First-principles data

Sr-doped polar orthorhombic ZrO$_{2}$ (Pca2₁) with Sr on 3.12% of cation sites and charge-compensating vacancies on 1.56% of O sites (Zr$_{31}$SrO$_{63}$ SQS supercell, one configuration, matched to the polar phase's (111) plane at 0% biaxial strain, own lowest-energy orientation) was studied in r2SCAN (remark: not checked against measurements), where its energy relative to the polar Pca21 film equals 0.0 meV per formula unit.
Within r2SCAN-D4//ωB97X-D3(BJ), the gas-phase dissociation Si(allyl)(OMe)3 → Si(allyl)(OMe)2 + OCH3 (remark: not checked against measurements) is found to have a bond dissociation energy at 0 K of 4.66 eV.
Within PBEsol on HSE06 geometries, a complex of a Mg dopant on a Si site and a N dopant on an O site in quartz (silica) in #154 (charge -1, spin 1, about C1 symmetry, nucleus: O with 1 Si at 1.56 Å and 1 Mg at 1.86 Å, 2.91 Å from the atom with the most spin) is found to have an isotropic ¹⁷O hyperfine coupling a of -4.06 MHz, an axial ¹⁷O hyperfine coupling b (A∥ = a + 2b) of -3.38 MHz, a quadrupole coupling eQVzz/h of ¹⁷O of -2.14 MHz and a net spin on the atom (in its Voronoi cell) of 0.042 electrons.
Within HSE06, a H dopant on an O site in anatase titanium dioxide in #141 (remark: a further charge may be stable; this method missed its lab check) is found to have a highest stable charge of 1 e and a lowest stable charge of 0.00 e.
polar orthorhombic (space group No. 29) ZrO$_{2}$ co-substituted with Gd (6.25% of cation sites) and Si (3.12% of cation sites) plus compensating O-site vacancies (1.56% of O sites) (zero stress, single Zr$_{29}$Gd$_{2}$SiO$_{63}$ SQS, lowest-energy unconstrained switching path found, 32 f.u. reversed) was studied in HSE06 on r2SCAN+rVV10 geometries (remark: not checked against measurements; its saddle is one of uniform reversal), where its switching barrier equals 35.1 meV per formula unit.
A vacant Ni site in Ni$_{5}$Al$_{3}$ in #65 (4-fold Wyckoff position with 2mm symmetry, in the setting with a < b) was studied in r2SCAN + dilute-defect thermodynamics (remark: this method missed its lab check on diffusion in compounds), where its effective (Arrhenius) formation energy at 300 °C (stoichiometric crystal) equals 1.07 eV, its effective (Arrhenius) formation energy at 300 °C (0.2 at.% excess Al) equals 0.91 eV and its effective (Arrhenius) formation energy at 300 °C (0.2 at.% excess Ni) equals 1.23 eV.
Within HSE06 (partly with r2SCAN force constants) + T-matrix and Boltzmann transport, an Y dopant on an Al site in sapphire (alumina) (defect charge q = 0, orientation-averaged) (remark: the same calculation in r2SCAN missed its lab check) is found to have a threshold defect concentration (lowering the lattice thermal conductivity at 300 K by 10%) of 2e+19 cm⁻³ and a threshold defect concentration (lowering the lattice thermal conductivity at 300 K by 50%) of 3.9e+20 cm⁻³.
Within rev-vdW-DF2, Sc(N(CH3)2)3 adsorbed on Sc/Si-terminated ScSi(010) (axes c < a < b) (remark: the program warned about an electronic state) is found to have a shortest bond from adsorbate Sc to surface Si of 2.63 Å, a shortest bond from adsorbate Sc to surface Sc of 3.05 Å, a shortest bond from adsorbate N to surface Sc of 2.28 Å, a longest Sc-N bond length within the adsorbate of 2.21 Å, a longest C-N bond length within the adsorbate of 1.47 Å and a Sc-C bond length within the adsorbate of 2.70 Å.
Within HSE06 on r2SCAN+rVV10 geometries, t-Hf$_{0.5}$Zr$_{0.5}$O$_{2}$:Ba (P42/nmc) with 6.25% Ba on the cation sublattice and 3.12% charge-compensating V_O on the O sublattice (Hf$_{15}$Zr$_{15}$Ba$_{2}$O$_{62}$ SQS supercell, one configuration, matched to the polar phase's (111) plane at +2% biaxial strain, own lowest-energy orientation) (remark: not checked against measurements; the tetragonal cell is distorted, and is tetragonal only on average) is found to have a theoretical band gap (counting any defect levels) of 5.33 eV.
Within r2SCAN, the Zr_Cu-H_i pair in copper (Cu) in #225 (108-site cell, d$_{pair}$ = 2.07 Å, 4 host neighbors in common, CN(H–Cu) = 5) (remark: not checked against measurements) is found to have a binding energy (positive if they attract) of 0.053 eV.
Within RPBE//rev-vdW-DF2, the reaction N2O* → N2* + O* on Ni(111) (remark: the reactant is unbound in this method, so this means little) is found to have an activation barrier from the adsorbed reactant of 0.12 eV.
Within PBEsol, Hf_Ru at the prismatic ⟨a⟩ edge dislocation in ruthenium (Ru) in #194 (1/3⟨11-20⟩(1$\bar{1}$00) slip system, line direction ξ = [0001], 1 defect per 8.5 Å of line length) (remark: the same calculation in r2SCAN missed its lab check in other metals) is found to have a binding energy to the dislocation (positive if they attract) of 2.21 eV.
Within HSE06 on r2SCAN+rVV10 geometries, zinc blende Ga0.75Sc0.25N with Gd on 8.33% of the cation sites (stress-free, one quasi-random Ga32Sc12Gd4N48 cell) (remark: this method missed its lab check; 4f levels left out) is found to have a theoretical band gap (counting any defect levels) of 3.37 eV.
the isolated neutral C–Sc diatomic system (minimum-energy electronic state among those found) was studied in scalar-relativistic r2SCAN, where its energy of the next electron configuration found above the lowest (0.15 Å apart) equals 0.10 eV, its energy of the next electron configuration found above the lowest (0.2 Å apart) equals 0.06 eV, its energy of the next electron configuration found above the lowest (0.25 Å apart) equals 0.01 eV, its energy of the next electron configuration found above the lowest (0.3 Å apart) equals 0.32 eV, its energy of the next electron configuration found above the lowest (0.6 Å apart) equals 0.09 eV and its energy of the next electron configuration found above the lowest (0.7 Å apart) equals 0.56 eV.
surface-bound SiH on the (111) facet of platinum (slab area 1.29 × 10⁻¹⁴ cm² per cell) was studied in r2SCAN+rVV10//rev-vdW-DF2 (remark: the surface itself rearranges), where its mean formation energy per adsorbate (7.0 per nm², against SiH4(g) and H2(g)) equals -2.26 eV.
A surface Hf atom (bonded to 4 O, and to C of the adsorbate; 0.8 Å below the adsorbate-free surface's top heavy atom) beside reacted AlMe3 (split into C2H6Al (on Hf and O) and CH3 (on Hf)) on bare, unpassivated (001) surface of the monoclinic polymorph of HfO$_{2}$ (adsorbed at a surface density of 0.95 × 10¹⁴ per cm²) was studied in HSE06 ΔSCF on r2SCAN+rVV10 geometries (remark: its lab check passed, but had no case like this; the surface is metastable, as it has a lower form; other products may be lower; less sure for a transition metal in a compound), where its core-level Hf 4f7/2 binding-energy shift (relative to the substrate's own line) equals -0.38 eV.
Within transition-state theory on r2SCAN+rVV10, the reaction [C6H6N]* + MoCl5 → Cl* + [C6H6N]MoCl4* at a full inhibitor layer of aniline (bound by aniline + OH* → C6H6N* + H2O; 2.3 per nm²) on m-ZrO$_{2}$($\bar{1}$11) hydroxylated with 4.5 bridging OH nm⁻² (cell footprint 1.33 nm², gas pressure set to 10 Pa) (remark: not checked against measurements; from a constrained structure, not a true saddle; in the adsorbed product the ligand only bridges to the surface; the product can fall back, so it assumes a further step that takes 1 s; with estimated vibrations) is found to have a log10 of the net rate per site in s⁻¹, ignoring competing reactions (250 °C) of -3.2, a log10 of the net rate per site in s⁻¹, ignoring competing reactions (400 °C) of -2.6 and a log10 of the net rate per site in s⁻¹, ignoring competing reactions (550 °C) of -2.9.
the gas-phase dissociative ionization e⁻ + Fe(C4H6)(CO)3 → Fe(CO)3 + 1,3-C4H6⁺ + 2 e⁻ (ligand: butadiene) was studied in r2SCAN-D4//ωB97X-D3(BJ) (remark: not checked against measurements; the double hybrid and the other functionals disagree), where its thermochemical threshold energy at 0 K equals 11.28 eV.
One N2 molecule in non-crystalline Ta$_{2}$O$_{5}$ (site of lowest insertion energy in one supercell, nearest atom of the unperturbed glass 2.61 Å from its center, tightest contact N–O 2.59 Å, thermal motion neglected) was studied in r2SCAN+rVV10 (remark: a learned potential made the glass), where its Bader charge of the molecule equals -0.02 e, its bond length in the molecule equals 1.111 Å, its largest displacement of an atom of the glass equals 0.27 Å and its strain energy of the glass equals 0.15 eV.
Within HSE06 on r2SCAN geometries, a Ga atom (bonded to 4 O; 3.27 Å from the defect) at interstitial H (charge -1; as H on metal; nearest metals Zn at 1.6 Å, In at 1.9 Å, Ga at 2.8 Å, In at 2.9 Å and In at 2.9 Å) in amorphous multicomponent oxide with In, Ga and Zn cations in a mole ratio of 1:2:1 (remark: such values missed their lab check; a learned potential made the glass; usually not the lowest form at this charge; the sign means little, as η is near 1) is found to have a quadrupole coupling C_Q of ⁷¹Ga of -15.2 MHz.
An O atom (bonded to 3 Ga and 1 Zn; to 3 Ga without the defect; 3.98 Å from the defect) at interstitial H (charge -1; as a hydroxyl; nearest metals Ga at 2.4 Å, In at 2.5 Å, Zn at 2.6 Å, In at 2.6 Å and Ga at 3.5 Å) in a-InGaZnO$_{4}$ (cooling rate 3 K/ps) was studied in r2SCAN (remark: such values missed their lab check; a learned potential made the glass; metals trap two of the electrons, and in HSE06 such forms are almost never as stable as charge +1; includes a lasting rearrangement of the glass), where its quadrupole coupling C_Q of ¹⁷O equals 2.88 MHz and its field-gradient asymmetry η equals 0.60.
the isolated neutral Si–Zn diatomic system (collision treated classically, repulsive wall only, lowest state found, as a function of relative translational energy) was studied in scalar-relativistic r2SCAN (remark: not checked against measurements), where its momentum-transfer cross section (at 100 eV) equals 2.98 Å², its momentum-transfer cross section (at 300 eV) equals 1.78 Å², its momentum-transfer cross section (at 1000 eV) equals 0.899 Å² and its momentum-transfer cross section (at 3000 eV) equals 0.417 Å².
Within rev-vdW-DF2, the reaction 23 NiSi(s) + Ni(Me-amd)2(g) → 12 Ni2Si(s) + Si3N4(s) + 8 SiC(s) + 9 H2(g) (Me-amd: N,N'-dimethylacetamidinate) (remark: this method missed its lab check, putting depositions too far uphill) is found to have an electronic reaction energy of -8.22 eV, a reaction free energy with each gas at 1 bar (200 °C) of -13.68 eV, a reaction free energy with each gas at 1 bar (300 °C) of -14.43 eV and a reaction free energy with each gas at 1 bar (400 °C) of -15.18 eV.
Within r2SCAN + Landauer transport, the Σ3 (11-1)/(-1-15)[1-10] asymmetric tilt grain boundary in L12 Al3Sc (remark: this method missed its lab check on pure metals' clean boundaries) is found to have a specific resistance of 2.16 fΩ m², a mean electron reflection probability (incident from the (11-1) grain) of 53.4 %, a mean electron reflection probability (incident from the (-1-15) grain) of 56.1 % and a Landauer conductance per area of 0.2536 ×10¹⁵ S/m².
An O atom (bonded to 3 In and 1 Zn; 3.18 Å from the defect) at an O vacancy holding one H (charge +1; as H on metal; the missing O was bonded to 3 In and 1 Zn; nearest metals Zn at 1.9 Å, In at 2.2 Å, In at 2.6 Å, In at 2.7 Å and Zn at 2.7 Å) in amorphous In-Zn oxide (In:Zn = 1:1) was studied in r2SCAN (remark: such values missed their lab check; a learned potential made the glass; the sign means little, as η is near 1), where its quadrupole coupling C_Q of ¹⁷O equals -1.95 MHz and its field-gradient asymmetry η equals 0.99.
Al(CH$_{3}$)Cl$_{2}$(ads) on W(110) was studied in optB88-vdW//rev-vdW-DF2 (remark: the same calculation in rev-vdW-DF2 missed its lab check on binding energies; some starts fell apart, so it may be short-lived), where its harmonic free energy of adsorption at 10 Pa (200 °C) equals -1.05 eV, its harmonic free energy of adsorption at 10 Pa (300 °C) equals -0.79 eV and its harmonic free energy of adsorption at 10 Pa (400 °C) equals -0.54 eV.
gaseous CoOCl2 (name: dichlorooxocobalt) was studied in ωB97M-V//ωB97X-D3(BJ), where its electronic energy of the sextet relative to the quartet equals 0.29 eV.
Within LDA, ZrO$_{2}$ + 3.12 at.% Ca (cation basis), orthorhombic Pbca, antipolar, with 1.56% of O sites empty to balance the dopant charge (Zr$_{31}$CaO$_{63}$ SQS supercell, one configuration, matched to the polar phase's (111) plane at -3% biaxial strain, own lowest-energy orientation) (remark: not checked against measurements) is found to have an energy relative to the polar Pca21 film of -20.7 meV per formula unit.
the aqueous conversion of [Ti(C6H7O7)(OH)(H2O)3]²⁺ (distorted octahedral, singlet, ligand bound by 1 alcohol O and 1 carboxyl O, protonated at carboxyl O ×3) to [Ti(C6H7O7)(OH)(H2O)4]²⁺ (octahedral, singlet, ligand bound by 1 alcohol O, protonated at carboxyl O ×3) (balanced by liquid water; ligand, in any protonation state: citrate) was studied in PBE0-D3(BJ)/SMD//B3LYP-D4 with no outer waters (remark: not checked against measurements), where its standard Gibbs energy change at 25 °C equals 31.6 kJ/mol.
An O atom (bonded to 3 In and 2 Zn; to 3 In and 1 Zn without the defect; 2.85 Å from the defect) at an O vacancy holding one H (charge -1; as H on metal; the missing O was bonded to 3 In and 1 Zn; nearest metals Zn at 1.7 Å, In at 2.1 Å, In at 2.4 Å, In at 2.5 Å and In at 3.5 Å) in amorphous multicomponent oxide with In, Ga and Zn cations in a mole ratio of 3:1:2 was studied in LAK on r2SCAN geometries (remark: such values missed their lab check; a learned potential made the glass; it may ionize in a larger cell; metals trap two of the electrons, and in HSE06 such forms are almost never as stable as charge +1), where its quadrupole coupling C_Q of ¹⁷O equals -1.47 MHz.
Within HSE06, Mn on Si's site in diamond cubic Si in Fd-3m (charge -2, spin 5/2, about Td symmetry, nucleus: Si with 4 Si at 2.33 to 2.36 Å, 3.87 Å from the atom with the most spin, mean of 12 alike) (remark: rough, as it's sensitive to the k-mesh; the isotropic part lacks core polarization) is found to have a principal ²⁹Si hyperfine value (smallest in size) of -3.70 MHz, a principal ²⁹Si hyperfine value (middle in size) of -3.84 MHz and a principal ²⁹Si hyperfine value (largest in size) of -4.94 MHz.
Within harmonic transition-state theory on RPBE//rev-vdW-DF2, breakdown of CH$_{3}$N(C)CH$_{2}$ already adsorbed on molybdenum (110) into CH$_{3}$NC* and CH$_{2}$* is found to have a log10 of the forward rate constant in s⁻¹ (200 °C) of 8.0, a log10 of the forward rate constant in s⁻¹ (300 °C) of 9.0, a log10 of the forward rate constant in s⁻¹ (400 °C) of 9.7 and a log10 of the backward rate constant in s⁻¹ (300 °C, per site at unit coverages) of -1.5.